{"formula": "ScNbN2", "sg": "R-3m", "case": "(10-14) surface", "xc": "r2SCAN meta-GGA", "surface energy σ [J m⁻²]": 1.4}
{"formula": "C₂NbSc", "sg": "R-3m", "xc": "r2SCAN meta-GGA", "resistivity–mean free path product [10⁻¹⁶ Ω m²]": 27.2, "minimum ρλ over the transport axes [10⁻¹⁶ Ω m²]": 26.3, "ρλ figure of merit along the least favorable axis [10⁻¹⁶ Ω m²]": 29.1, "spin polarization P of the electric current (P < 0 for minority spin) [%]": 0.00}
{"formula": "Be₄CdTe₅", "sg": "I-4m2", "case": "V_Te⁰, Te-rich", "xc": "r2SCAN+rVV10", "defect formation energy [eV]": 2.4}
{"formula": "As₂₅Ga₂₇N₂", "sg": "P1", "case": "(-111) surface", "xc": "RPBE", "RPBE Ead(CO) [eV]": -0.11}
{"formula": "GeNi₄O₈Ti", "sg": "F-43m", "case": "(100) surface", "xc": "the study of adsorption in HSE06+D4 (starting from r2SCAN's structures)", "E_ads of CO (HSE06+D4) [eV]": -0.62, "E_ads of H₂O (HSE06+D4) [eV]": -1.36, "CO adsorption energy minus H₂O adsorption energy using HSE06 with Grimme's D4 dispersion correction [eV]": 0.75}
{"formula": "CdZnTe2", "sg": "P-4m2", "xc": "r2SCAN meta-GGA", "enthalpy of formation [eV per atom]": -0.6}
{"formula": "Co₈F₄InO₁₆P₃", "sg": "P1", "xc": "r2SCAN+U", "bulk modulus K [GPa]": 118}
{"formula": "HfPd", "sg": "Pm-3m", "case": "(211) surface", "xc": "r2SCAN meta-GGA", "WF [eV]": 3.8}